First-principles data

| formula | symmetry | system | theory | remark | total spin magnetic moment of the cell [Bohr magnetons] | maximum site-projected spin moment [Bohr magnetons] |
|---|---|---|---|---|---|---|
| ordered HfSnS1.5Se2.5 | P3m1, No. 156 | Br(Se) center (site 3 of 5), 1 in 15 | DFT-LDA | doubtful | 0.408 | 0.071 |